First-principles data

| formula | symmetry | method | superconducting temperature by anisotropic Eliashberg theory [K] |
|---|---|---|---|
| TiAl3-type Pd3Tl | I4/mmm | anisotropic Eliashberg theory in PBEsol | 0.0 |